Calculated properties

Compound, Space group, Method, Average volume per atom [Å³/atom]
ordered TiRhAs0.5P0.5, "P-4m2, no. 115", HSEsol, 15.6